Mo2GaC (P-6m2) was studied in PET-OMAD-S (machine-learned potential), where its Hill-averaged shear modulus GH equals 117.7 GPa, its Young's modulus (Voigt–Reuss–Hill average) equals 298.2 GPa, its ΔE relative to R3m equals 24.65 meV atom⁻¹, its νH equals 0.266, its polycrystalline P-wave velocity equals 6.446 km/s and its polycrystalline shear wave velocity equals 3.637 km/s.
Ag1 Au2 I1 Se3 Te1 (Cm) was studied in DFT-PBEsol, where its mh* (harmonic average over directions) equals 0.568 mₑ.
Within PET-OMAD-S+D3(BJ) (machine-learned potential), Bi1 S6 Sb3 (Cm) (P = 1 GPa) (remark: without LO-TO splitting) is found to have a maximum zone-center phonon frequency (no LO-TO splitting) of 298 cm⁻¹.
Ga1 N1 Y3 (Pm-3m) (+1.6% [001] uniaxial strain, lateral dimensions fixed) was studied in DFT-HSE06, where its average DOS within approximately ±0.2 eV of the Fermi level equals 0.340 states/eV per atom, its strain energy Es equals 3.227 meV atom⁻¹ and its stress along the uniaxial loading direction (positive for tension) equals 2.985 GPa.
Bi1 Br6 Na2 Rb1 (R3) was studied in DFT-PBEsol, where its compression modulus equals 14 GPa.
Al6 Cu1 Rh1 (P4/mmm) was studied in rSCAN, where its average DOS within approximately ±0.2 eV of the Fermi level equals 0.376 states/eV per atom.
Within PET-OMat-S (machine-learned potential), Bi2 Ca2 O7 (C2/m) is found to have a softest optical mode frequency at q = 0 (negative if unstable) of -109.6 cm⁻¹.
Ru1 V3 (Pm-3n) was studied in TPSS, where its average DOS within approximately ±0.2 eV of the Fermi level equals 0.812 states/eV per atom.
Ta1 Zr2 (P6/mmm) was studied in SevenNet-0 (machine-learned potential), where its softest optical mode frequency at q = 0 (negative if unstable) equals -72.00 cm⁻¹.
Within ωB97X, P1 Sb1 Si1 Zn1 (I212121) (lattice fixed to that of ZnSiPAs) is found to have a computed lowest direct bandgap of 5.023 eV.
Be1 Pb1 S4 Zn2 (I-42m) was studied in PET-OMat-S (machine-learned potential), where its cell volume per atom equals 21 Å3/atom.
Bi1 La1 Na2 S3 Se1 (Pm) was studied in DFT-r2SCAN, where its ΔEf equals -1.5 eV/atom.
Within DFT-PBEsol, NbWSi (Pnma) is found to have a Debye temperature from elastic wave velocities of 412.1 K.
Within PBEsol+D3(BJ), Tl3H2Cl (Immm) (at 1.5 GPa) is found to have an average DOS within approximately ±0.2 eV of the Fermi level of 0.231 states/eV per atom.
wurtzite ZnTe (P63mc) (+4.5% [0001] uniaxial strain) was studied in DFT-r2SCAN, where its unit cell dimension a equals 4.277 angstrom, its c equals 7.414 angstrom, its crystal density equals 5.456 g/cc, its mean NN distance equals 2.658 angstrom, its d_min(Te–first shell) equals 2.658 angstrom and its d_max from Te to its first coordination shell equals 2.724 angstrom. In the lab, unstrained ZnTe (F-43m) shows a density of 5.636 g/cm³ (300 K). In the lab, unstrained ZnTe (wurtzite, P63mc) shows a = 4.31, c = 7.09 Å (298 K).
Cs2 F5 O1 Sb1 (I4mm) (lattice fixed to that of Cs2BiOF5) was studied in DFT-HSE06, where its computed energy band gap equals 5.0 eV.
NiO2F (C2221) was studied in DFT-r2SCAN, where its cell parameter along the b axis equals 6.100 angstrom, its c equals 4.681 angstrom, its crystal density equals 4.880 g/cc and its mean NN distance equals 1.601 angstrom.
Within PET-OMAD-S (machine-learned potential), MoNbCu3Al3 (P4mm) is found to have a cell volume per atom of 14 Å3/atom.
Cd1 Hf5 (P4/mmm) (-1% [100] uniaxial strain) was studied in DFT-r2SCAN, where its average DOS within approximately ±0.2 eV of the Fermi level equals 1.062 states/eV per atom, its strain energy Es equals 0.674 meV atom⁻¹ and its stress along the uniaxial loading direction (positive for tension) equals -1.115 GPa.
Within PET-OMat-S (machine-learned potential), Fe6 Sb1 Si1 (P4/mmm) is found to have a ΔEf of -0.1 eV/atom.
Within DFT-r2SCAN, Ba1 Br4 Cs2 I2 Mg1 (I4/mmm) is found to have a ΔEf of -2.1 eV/atom.
Pt2 Rh1 Sn1 (P4/mmm) (-1.2% [110] uniaxial strain) was studied in DFT-r2SCAN, where its cell volume per atom equals 16 Å3/atom.
Within DFT-PBEsol, Ag1 Mg1 Rb1 Te2 (I-4m2) is found to have a static relative permittivity of 11.
Au2 Na4 P1 Sb1 (Amm2) was studied in DFT-r2SCAN, where its cell volume per atom equals 24 Å3/atom.